First-principles data

r²SCAN run on InAlI3 in P21/c finished: net magnetization = 0.00 μB per atom
r²SCAN run on In2Rh2Sb in P21/m, #11 finished: net magnetization = 0.00 μB per atom
r2SCAN+rVV10 run on InPtZn37CuTe40 in Pm, #6 finished: net magnetization = 0.00 μB per atom
GGA-PBEsol run on Mo2Zr2C3As in P63/mmc, #194 finished: net magnetization = 0.00 μB per atom
r²SCAN run on Li2SrGe in Pmmn finished: net magnetization = 0.00 μB per atom
r²SCAN run on Re2O7 (rhenium(VII) oxide) in P21/m, #11 finished: net magnetization = 0.00 μB per atom
r²SCAN run on SnTiRh2 in I4/mmm, #139 finished: net magnetization = 0.00 μB per atom
r²SCAN run on Al5Co in I4/mcm, #140 finished: net magnetization = 0.00 μB per atom
r²SCAN run on BN (boron nitride) in F-43m, #216 finished: net magnetization = 0.00 μB per atom
r2SCAN+U run on LiZn5Ni24O30 in C2/m finished: net magnetization = 0.00 μB per atom
r²SCAN run on BeCuP in P4/nmm, #129 finished: net magnetization = 0.00 μB per atom
r2SCAN+U run on low-temperature monoclinic barium bismuthate in P21/c, #14 finished: net magnetization = 0.00 μB per atom
r²SCAN run on Pt26La9B10 in I4/mmm, #139 finished: net magnetization = 0.00 μB per atom
r²SCAN run on GaF (gallium monofluoride) in Pbcm, #57 finished: net magnetization = 0.00 μB per atom
r²SCAN run on ZnCuMo9Ti6Ge4C12 in P3, #143 finished: net magnetization = 0.00 μB per atom
r2SCAN+rVV10 run on RuMg2Ca2O2 in I4/mmm, #139 finished: net magnetization = 0.00 μB per atom